Simulation summary

Within MS-PBEl, orthorhombic Au3Ag (Cmmm, #65) is found to have a D(E) averaged from about 0.4 eV below to about 0.4 eV above EF of 0.298 states/eV per atom.
monoclinic Y4Co4InGa (C2/m, #12) was studied in HSE06 (remark: doubtful: it relaxed to a cell whose proportions differ from the given one's by over 8%), where its D(E) averaged from about 0.4 eV below to about 0.4 eV above EF equals 0.443 states/eV per atom, its electron spin polarization in an energy window around EF equals -14.23 %, its largest atomic spin magnetic moment equals 1.924 μB and its energy of mixing ΔE_mix (reference states: Y2Co2Ga and Y2Co2In, both in space group Immm) equals -120.4 meV atom⁻¹.
tetragonal FeCoSn4 (I422, #97) was studied in HSE06, where its D(E) averaged from about 0.4 eV below to about 0.4 eV above EF equals 0.328 states/eV per atom, its electron spin polarization in an energy window around EF equals 5.25 % and its largest atomic spin magnetic moment equals 2.952 μB.
Within PBEsol, monoclinic Pt4S2SeOTe4 (Cm, #8) is found to have a D(E) averaged from about 0.4 eV below to about 0.4 eV above EF of 0.288 states/eV per atom.